{"compound": "ZrO2", "space_group": "P42/nmc", "system": "-4.5% biaxial strain in the (100) plane", "method": "RPBE", "remark": "doubtful", "hole mass (harmonic mean over directions) [m_e]": 1.306}
{"compound": "Ba2TiSnO6", "space_group": "P4/mmm", "system": "-1.6% biaxial strain in the (100) plane", "method": "PBEsol", "remark": "doubtful", "hole mass (harmonic mean over directions) [m_e]": 1.061}
{"compound": "Na4Zn4AsP3", "space_group": "P-43m", "method": "r2SCAN", "hole mass (harmonic mean over directions) [m_e]": 0.177}
{"compound": "ZnInGaTe4", "space_group": "C2, #5", "system": "+3% isotropic strain within the (001) plane", "method": "WC", "hole mass (harmonic mean over directions) [m_e]": 0.166, "energy relative to the unstrained cell [meV/atom]": 11.41, "mean in-plane stress, positive in tension [GPa]": 1.957}
{"compound": "ordered AgTa0.5Nb0.5O3", "space_group": "R3, #146", "system": "+2% biaxial (0001) strain at constant perpendicular cell length", "method": "PBEsol", "hole mass (harmonic mean over directions) [m_e]": 1.905, "energy relative to the unstrained cell [meV/atom]": 9.956, "mean in-plane stress, positive in tension [GPa]": 6.704}
{"compound": "Ba3HfTi2O9", "space_group": "Pmm2, #25", "system": "-1.6% uniaxial strain parallel to [010]", "method": "PBEsol", "remark": "doubtful", "hole mass (harmonic mean over directions) [m_e]": 1.221}
{"compound": "PbZnSe2", "space_group": "P3m1, #156", "method": "PBE", "hole mass (harmonic mean over directions) [m_e]": 0.484}
{"compound": "GeSiO4", "space_group": "P21", "system": "-2.4% biaxial strain in the (100) plane", "method": "PBE+D3", "hole mass (harmonic mean over directions) [m_e]": 2.404, "energy relative to the unstrained cell [meV/atom]": 3.026, "mean in-plane stress, positive in tension [GPa]": -1.503}
{"compound": "ordered In0.75Ga0.25Se0.75S0.25", "space_group": "P3m1, #156", "method": "LDA", "hole mass (harmonic mean over directions) [m_e]": 0.140}
{"compound": "CdI2-type MgI2", "system": "+2.4% isotropic strain within the (0001) plane", "method": "vdW-DF2", "hole mass (harmonic mean over directions) [m_e]": 0.599, "energy relative to the unstrained cell [meV/atom]": 6.703, "mean in-plane stress, positive in tension [GPa]": 1.224}
{"compound": "KPbCO3F", "space_group": "P-6m2, #187", "method": "PBE", "hole mass (harmonic mean over directions) [m_e]": 0.728}
{"compound": "ordered Mg0.6Zn0.4O", "space_group": "I4/mmm, #139", "system": "20 GPa", "method": "r2SCAN+rVV10", "hole mass (harmonic mean over directions) [m_e]": 0.825}
{"compound": "LiAgTa2O6", "space_group": "R3", "system": "-1.5% biaxial strain in the (0001) plane", "method": "PBE", "remark": "doubtful", "hole mass (harmonic mean over directions) [m_e]": 1.751}
{"compound": "ordered Sr0.5Ca0.5ZrO3", "space_group": "P4/mmm, #123", "method": "PW91", "remark": "doubtful", "hole mass (harmonic mean over directions) [m_e]": 1.272}
{"compound": "Ti4Pt3NiGe4", "space_group": "R3m, #160", "system": "+1.5% isotropic strain within the (0001) plane", "method": "mBJ", "hole mass (harmonic mean over directions) [m_e]": 0.746}
{"compound": "Ga5AlP4As2", "space_group": "Cm, #8", "method": "PBEsol", "hole mass (harmonic mean over directions) [m_e]": 0.191}
{"compound": "RbAgIn2Br8", "space_group": "P-1, #2", "method": "PBEsol", "remark": "doubtful", "hole mass (harmonic mean over directions) [m_e]": 1.536}
{"compound": "ordered ZnS0.25Se0.25Te0.5", "space_group": "P-42m, #111", "method": "PBEsol", "hole mass (harmonic mean over directions) [m_e]": 0.207}
{"compound": "SrAl2ZrO6", "space_group": "R32", "method": "PBE", "remark": "doubtful", "hole mass (harmonic mean over directions) [m_e]": 1.956}
{"compound": "YIn4N5", "space_group": "I4/m, #87", "method": "LDA", "hole mass (harmonic mean over directions) [m_e]": 0.551}
{"compound": "Ga4SnSiO10", "space_group": "Amm2", "method": "PBEsol", "hole mass (harmonic mean over directions) [m_e]": 2.538, "shear modulus (Hill average) [GPa]": 71.85, "Young's modulus (Hill average) [GPa]": 191.2}
{"compound": "MoS2", "system": "2D sheet, in-plane ε_xx = ε_yy = -1.2%", "method": "non-SCC DFTB+LJ (tight binding)", "hole mass (harmonic mean over directions) [m_e]": 0.786, "energy relative to the unstrained cell [meV/atom]": 5.672, "mean in-plane stress, positive in tension [N/m]": -2.428}
{"compound": "ZnPTe3", "space_group": "R-3", "method": "rev-vdW-DF2", "hole mass (harmonic mean over directions) [m_e]": 0.323}
{"compound": "Ga3PAs2", "space_group": "Imm2, #44", "method": "PBE", "hole mass (harmonic mean over directions) [m_e]": 0.091}